Computed values

Calculations on an S atom (in a molecule with no bond to the surface; bonded to H and C) of intact adsorbed PhSH on (0001) surface of ruthenium with every fcc hollow occupied by one hydrogen atom (coverage 0.99 per nm²) with RPBE ΔSCF on r2SCAN+rVV10 geometries (remark: not checked against measurements; a charge-transfer final state, so the main line may lie higher) yield a core-level S 2p3/2 binding-energy shift (relative to S bonded to H and C in gaseous PhSH, after adding the adsorbate-free surface's work function) of -1.18 eV.
With HSE06 ΔSCF on r2SCAN+rVV10 geometries, we obtain for an S atom (in a molecule with no bond to the surface; bonded to 3 O and C; accepting an H bond from O) of intact adsorbed MeSO3H on dimerized Si(100) (2×1) fully covered by OH/H pairs, one per dimer, with the OH groups in line along one side of the row (coverage 0.85 per nm²) (remark: not checked against measurements; the surface is metastable, as it has a lower form; at best metastable, as a reacted form is lower) a S 2p3/2 core-level shift relative to S bonded to 3 O and C in gas-phase MeSO3H of -1.30 eV.
Calculations on an S atom (in C2H5S; bonded to C, and to 3 Y of the surface) of reacted EtSH (split into C2H5S (on Y) and H (on O)) on fluorinated bixbyite Y2O3(111) surface (3.1 bridging F/nm²) (coverage 0.52 per nm²) with HSE06 ΔSCF on r2SCAN+rVV10 geometries (remark: not checked against measurements; other products may be lower) yield a binding-energy shift ΔEb of the S 2p3/2 photoelectron peak from that of S bound to H and C in gas-phase EtSH of -3.06 eV.
With r2SCAN ΔSCF on r2SCAN+rVV10 geometries, we obtain for an S atom (in HMnS; bonded to H and Mn; accepting an H bond from O) of the adsorbed product of the step O-Mn(EtCp)* + H2S → O-Mn(SH)* + EtCpH (earlier: Mn(EtCp)2 binds at O-H and loses EtCp as EtCpH) on α-cristobalite SiO2(101) with 4.9 Q³ silanols/nm² (coverage 0.61 per nm²) (remark: not checked against measurements; the product may have lower forms) a XPS chemical shift of S 2p3/2 vs. S bonded to 2 H in H2S(g) of -2.85 eV, an initial-state part of BE(S 2p3/2) − BE(2p3/2 of S bonded to 2 H in H2S gas) of -1.15 eV and a screening contribution to the S 2p3/2 binding energy shift with respect to S bound to 2 H atoms in gaseous H2S of -1.70 eV.